First-principles data

Mg diffusing by the vacancy mechanism in N1 Ta2 (space group P-31m, no. 162) (Ta-site substitutional–vacancy pair, vacancy also on the Ta site) was studied in r2SCAN (remark: this method missed its lab check), where its activation energy of diffusion at a fixed vacancy concentration equals 3.81 eV. Y migration by the vacancy mechanism in Ni2Si (space group Pnma) (on Ni's site, paired with a vacancy of Ni, axes b < a < c) was studied in RPBE on r²SCAN geometries (remark: the same calculation in r2SCAN missed its lab check; an upper bound), where its activation energy of diffusion at a fixed vacancy concentration equals 0.96 eV. In diffusing by the vacancy mechanism in N1 Zr1 (space group Fm-3m, no. 225) (N-site substitutional–vacancy pair, vacancy also on the N site) was studied in PBEsol on r²SCAN geometries (remark: the same calculation in r2SCAN missed its lab check), where its activation energy of diffusion at a fixed vacancy concentration equals 2.99 eV. Be diffusing by the vacancy mechanism in Al1 N2 Ti1 (space group I4<sub>1</sub>/amd, no. 141) (ordered alloy, substitutional on the N site, paired with a N vacancy) was studied in PBEsol on r²SCAN geometries (remark: the same calculation in r2SCAN missed its lab check), where its activation energy of diffusion at a fixed vacancy concentration equals 1.61 eV. Within PBEsol on r²SCAN geometries, Ti diffusing by the vacancy mechanism in Al2 Pt1 (space group Fm-3m, no. 225) (Al-site substitutional–vacancy pair, vacancy also on the Al site) (remark: the same calculation in r2SCAN missed its lab check) is found to have an activation energy of diffusion at a fixed vacancy concentration of 0.99 eV. Ir diffusing by the vacancy mechanism in Al1 Sc1 (space group Pm-3m, no. 221) (Al-site substitutional–vacancy pair, vacancy also on the Al site) was studied in r2SCAN (remark: this method missed its lab check; the whole cell distorts, so it may depend on the cell's size; an upper bound), where its activation energy of diffusion at a fixed vacancy concentration equals 2.57 eV. Os migration by the vacancy mechanism in RuAl (space group Pm-3m) (on Ru's site, paired with a vacancy of Ru) was studied in PBEsol on r²SCAN geometries (remark: the same calculation in r2SCAN missed its lab check), where its activation energy of diffusion at a fixed vacancy concentration equals 2.67 eV. Within PBEsol on r²SCAN geometries, Mo diffusing by the vacancy mechanism in Pd2 Si1 (space group P-62m, no. 189) (Pd-site substitutional–vacancy pair, vacancy also on the Pd site) (remark: the same calculation in r2SCAN missed its lab check) is found to have an activation energy of diffusion at a fixed vacancy concentration of 1.40 eV. Zr diffusing by the vacancy mechanism in C1 Ta2 (space group P-3m1, no. 164) (Ta-site substitutional–vacancy pair, vacancy also on the Ta site) was studied in optB86b-vdW on r²SCAN geometries (remark: the same calculation in r2SCAN missed its lab check), where its activation energy of diffusion at a fixed vacancy concentration equals 3.11 eV. Ga diffusing by the vacancy mechanism in C1 Mo1 (space group P-6m2, no. 187) (C-site substitutional–vacancy pair, vacancy also on the C site) was studied in r2SCAN (remark: this method missed its lab check), where its activation energy of diffusion at a fixed vacancy concentration equals 2.09 eV. Ga diffusing by the vacancy mechanism in N1 Ta1 (space group P-62m, no. 189) (Ta-site substitutional–vacancy pair, vacancy also on the Ta site) was studied in r2SCAN (remark: this method missed its lab check; may not be converged with the cell's size), where its activation energy of diffusion at a fixed vacancy concentration equals 4.54 eV. Within RPBE on r²SCAN geometries, Pd diffusing by the vacancy mechanism in Al1 C1 Ti2 (space group P6<sub>3</sub>/mmc, no. 194) (Al-site substitutional–vacancy pair, vacancy also on the Al site) (remark: the same calculation in r2SCAN missed its lab check) is found to have an activation energy of diffusion at a fixed vacancy concentration of 0.68 eV.